Simulation summary

r²SCAN+rVV10 predicts that breithauptite (nickel antimonide) [P6_3/mmc] has a total magnetic moment per atom of 0.0 μB/atom.
r²SCAN predicts that Ag2Sb2O7 [R-3m] has a total magnetic moment per atom of 0.0 μB/atom.
r²SCAN predicts that MgAu8 [P-62m] has a total magnetic moment per atom of 0.0 μB/atom.
r²SCAN predicts that Ni2B [I4/mcm] has a total magnetic moment per atom of 0.0 μB/atom.
r²SCAN+rVV10 gives Al2TeO6 [Fddd] a total magnetic moment per atom of 0.0 μB/atom.
r²SCAN gives LuNiBC [P4/nmm] a total magnetic moment per atom of 0.0 μB/atom.
GGA-PBE predicts that chalcostibite copper antimony disulfide has a total magnetic moment per atom of 0.0 μB/atom.
r²SCAN predicts that PbPtS2 [Cmc2_1] has a total magnetic moment per atom of 0.0 μB/atom.